[PET-MAD-S 1.6 (machine-learned potential)] S₂Se₂SnZr [Cm] (remark: without LO-TO splitting): highest zone-center phonon = 321 cm⁻¹
[HSE12] BaCo₂F₆ [P3̄1m] (remark: doubtful: the run may have ended in a false, metastable or unconverged electronic or spin state): calculated band gap = 3.00 eV
[MACE-MPA-0 (machine-learned potential)] LaOTe [Cmce] (remark: without LO-TO splitting): highest zone-center phonon = 407 cm⁻¹
[PBEsol] Ir₂Pb [Pnma], cell parameters taken from Ir₂Sn: elastic Debye temperature = 262.2 K
[PBEsol+DMFT] Bi₂Hf₃VZr₃ [P6̄2m]: calculated band gap = 0.00 eV
[revM11] S₄SnTe [P1̄], +1% (100) biaxial strain: calculated smallest direct gap = 6.097 eV
[HSE06] Mg₃S₂Te [P3̄m1], under uniaxial strain of -3% in the [112̄0] direction, other dimensions fixed: calculated band gap = 0.55 eV
[LDA] Cd₆FNSiSn [F4̄3m]: calculated band gap = 0.00 eV
[TPSS] La₇O₁₂Y [Pm], under an applied pressure of 6 GPa: calculated smallest direct gap = 2.698 eV
[r2SCANh] InWN3 [Pmc21]: onset of strong absorption (10 per μm) = 2.498 eV, reflectance at 589 nm = 35.22 %, refractive index at 589 nm = 3.908, extinction coefficient at 589 nm = 0.204, refractive index at 193 nm = 2.182, extinction coefficient at 193 nm = 1.700
[HSE06] FeBi2F8 [C2/m], +1% biaxial strain in the (001) plane: magnetic moment = 0.36 μB per atom
[HSE06] AuHfNi₂Zr [Cmmm]: density of states within about 0.2 eV of the Fermi level = 0.341 states/eV per atom
[PBEsol] sanmartinite (O₄WZn), ε_[001] = +1%, uniaxial: energy relative to the unstrained cell = 0.628 meV/atom, uniaxial stress, positive in tension = 2.004 GPa
[optB88-vdW] AsGa₂In₂P₃ [Cmm2], ordered, space group P1 (remark: doubtful: it includes the strain energy of another functional's geometry): energy relative to the Cmm2 order = 2.063 meV/atom
[PBEsol] Ba₂Ge₂NiO₇ [P4̄2₁m]: formation energy = -2.07 eV per atom
[HSE06] stannite Cu₂SiTe₄Zn [I4̄2m], -1.5% (110) biaxial strain: calculated band gap = 0.95 eV; vs experiment: unstrained Cu2SiTe4Zn (tetragonal, I-42m): band gap = 1.47 eV
[revM06] chalcopyrite As₂CdSi, -2.25% (100) biaxial strain: calculated band gap = 2.86 eV; vs experiment: unstrained As2CdSi (chalcopyrite, I-42d): band gap = 1.6 eV (298 K)
[PBEsol] ScTiCu [Cmmm]: longitudinal speed of sound in a polycrystal = 5.478 km/s, transverse speed of sound in a polycrystal = 2.837 km/s, elastic Debye temperature = 370.1 K
[r2SCAN] monoclinic NbTe₂, -1.5% (100) biaxial strain, out-of-plane dimension fixed: mean distance to the nearest neighbour = 2.742 Å, shortest distance from Te to its first shell of neighbours = 2.670 Å, longest distance from Te to its first shell of neighbours = 2.913 Å
[HSE06] β1-AlCu₃, ε_[111] = +0.5%, uniaxial: density of states within about 0.2 eV of the Fermi level = 0.211 states/eV per atom, mean Fermi velocity = 14.91 10⁵ m/s
[r2SCAN] Co₆Pb₄Si₂Zr [P6̄m2]: density of states within about 0.4 eV of the Fermi level = 0.770 states/eV per atom
[PBEsol] Cr₄Hf₂MoTa [Pmmm], cell parameters taken from TaNb₂Cr₄Mo: bulk modulus = 230 GPa
[PBEsol+D3] As₂BiCa₄Mg₂Sb [Cm] (remark: doubtful: it includes the strain energy of another functional's geometry): formation energy = -1.00 eV per atom
[r2SCAN+rVV10] BGaN₂ [C2/m], cell parameters taken from AlBN₂: calculated band gap = 2.84 eV